Simulation summary

Q: What does PBE0-D3(BJ) give for the gas-phase reaction WOCl4(C2H4) → WOCl4 + C2H4 (remark: a ligand is only loosely held)?
A: The shortest W-C distance to the leaving ligand in the reactant is 3.240 Å, the r_max(W–C), leaving ligand, reactant is 3.243 Å, the total Wiberg-Mayer bond order to the leaving ligand is 0.10, the q_Bader(LG), reactant (LG = leaving group) is 0.04 e and the non-ZPE-corrected dissociation energy to fragments in their unrelaxed geometries is 38 kJ mol⁻¹.